Calculations on F_O in NiC4N2H8O4 (#12) (substitution level 1/8) with rVV10 (remark: doubtful: the cell isn't fully relaxed) yield a substitutional energy of 1.31 eV.

Calculations on Br substituting for Te (site 1 of 2) in Cd2Hg2SeTe3 (Pmm2) (1 in 12) with DFT (LDA) (remark: doubtful: it includes the strain energy of another functional's geometry) yield a substitutional energy of -0.20 eV.